DFT results

With RPBE, we obtain for tetragonal TaAl3 (I4/mmm) (D0₂₂, isotropic in-plane tension of (110), free to relax along the normal) (remark: past the first instability in r2SCAN) a mean in-plane Cauchy stress at a biaxial strain of 14% of 21.7 GPa, a mean in-plane Cauchy stress at a biaxial strain of 16% of 22.2 GPa, a mean in-plane Cauchy stress at a biaxial strain of 18% of 22.5 GPa, a mean in-plane Cauchy stress at a biaxial strain of 20% of 22.4 GPa, a mean in-plane Cauchy stress at a biaxial strain of 22% of 22.1 GPa and a mean in-plane Cauchy stress at a biaxial strain of 24% of 21.8 GPa.
With RPBE, we obtain for hexagonal WC (P-6m2) (WC structure, (11-20) biaxial tension, equal in-plane strains, zero out-of-plane normal stress) (remark: past the first instability in r2SCAN) a mean in-plane Cauchy stress at a biaxial strain of 12% of 60.9 GPa, a mean in-plane Cauchy stress at a biaxial strain of 14% of 62.3 GPa, a mean in-plane Cauchy stress at a biaxial strain of 14.5% of 62.2 GPa, a mean in-plane Cauchy stress at a biaxial strain of 15% of 61.8 GPa and a mean in-plane Cauchy stress at a biaxial strain of 16% of 59.8 GPa.
With RPBE, we obtain for Co (P63/mmc) (in biaxial tension in (10-10), equal strains in the plane, free along its normal) a mean in-plane Cauchy stress at a biaxial strain of 0.8% of 2.67 GPa, a mean in-plane Cauchy stress at a biaxial strain of 2% of 6.22 GPa, a mean in-plane Cauchy stress at a biaxial strain of 4% of 11.3 GPa and a mean in-plane Cauchy stress at a biaxial strain of 6% of 15.2 GPa.